DFT results

According to r2SCAN-L, triclinic Hf2Nb3V3S12 [P1] (remark: doubtful: it includes the strain energy of another functional's geometry) has a formation energy referenced to the R-3 phases of HfNb3S6 and HfV3S6 of 6.630 meV/atom.